Simulation summary

chalcopyrite BeGeP2 was studied in PBEsol (remark: doubtful), where its static dielectric constant equals 12.0.

Within PBEsol, Ga7PAs6 in I-4m2 is found to have a formation energy of -0.32 eV/atom.